DFT results

Compound	Space group	Functional	Result
CaZnTeSe	#160	r2SCAN+rVV10	enthalpy of formation -1.20 eV atom⁻¹
Ge2As2Se5	#164	rev-vdW-DF2	calculated direct band gap 0.41 eV